DFT results

We ran transition-state theory on HSE06-D3(BJ)//r2SCAN+rVV10 on the reaction C-H* + RuO4 → C-(RuO4·H)* at a full inhibitor layer of octylphosphonic acid (bound by OctPO3H2 + OH* → PC8H18O3* + H2O; 0.7 per nm²) on methylated a-SiO2 representing SiOCH, with surface densities of 2.8 nm⁻² for Si-CH3 and 1.4 nm⁻² for OH (10 Pa gas pressure, 1.45 nm² cell) (remark: not checked against measurements; an unconfirmed saddle; one patch of a glass that a learned potential made; the slab may have a lower form; with estimated vibrations) and found that its log10(r_net / s⁻¹) per site at 150 °C, competing reactions neglected is -7.4, its log10(r_net / s⁻¹) per site at 250 °C, competing reactions neglected is -6.0 and its log10(r_net / s⁻¹) per site at 350 °C, competing reactions neglected is -5.0.